Computed values

Crystal  Space group  Functional  Volume per atom [Å³/atom]
CuFeO(OH)₂F  P2₁/m  r²SCAN+U+rVV10  9.3
YSi2N3  Amm2  DFT-r2SCAN  12.7
InSnSiN₃  Cc  r²SCAN+rVV10  13.5
Mn₈Si  Cmcm  DFT-r2SCAN  12.9
Cu3GaO6  C2/m  r²SCAN+rVV10  10.0
WRh₃As₅  P2₁/m  r²SCAN+rVV10  17.0
FeGeF₇  C222₁  r²SCAN+U+rVV10  11.6
TiFeAl  Cmcm  DFT-PBEsol  13.6